Cu<sub>4</sub>Zr<sub>2</sub>TeS<sub>5</sub> (#8)
functional: GGA-PBEsol
remark: doubtful: the cell and its end members may not have kept one structure
formation energy referenced to the C2/m phases of Cu<sub>2</sub>ZrTe<sub>3</sub> and Cu<sub>2</sub>ZrS<sub>3</sub>: 12.77 meV atom⁻¹